Calculated properties

| Crystal | Symmetry | System | measured | Theory | Remark | Result |
|---|---|---|---|---|---|---|
| Mg4Cd3SSe6 | Cm | - | - | DFT (PBEsol) | - | calculated smallest direct gap 1.516 eV |
| RuIrO4 | Cmmm | - | - | DFT-LDA | - | density of states within about 0.2 eV of the Fermi level 0.472 states/eV per atom |
| Al7P6Sb | Cm | - | - | r2SCAN meta-GGA | - | shortest distance from P to its first shell of neighbours 2.355 Å; longest distance from P to its first shell of neighbours 2.396 Å |
| indium fluoride | R-3c | (0001)-plane biaxial strain: -2% | unstrained InF3 (R-3c): band gap 8.2 eV | PBE0@PBE | - | calculated smallest direct gap 7.219 eV |
| BiCs4AsO5 | Cm | - | - | v2-sregTM | - | mean electron mass 1.28 m_e |
| AlB3N2P2 | Pmm2 | - | - | RPA@r2SCAN | doubtful: it includes the strain energy of another functional's geometry | energy of formation -0.31 eV/atom |
| LuSF | R-3m | [0001]–[11-20] shear strain: +1.12% | - | r2SCAN+D3(BJ)-ATM | doubtful | mean electron mass 0.54 m_e |
| Na3Ag3Sb2 | R-3m | - | - | DFT (PBEsol) | - | onset of strong absorption (10 per μm) 1.056 eV; reflectance at 589 nm 52.34 %; refractive index at 589 nm 3.507; extinction coefficient at 589 nm 3.020; refractive index at 193 nm 0.756; extinction coefficient at 193 nm 1.549 |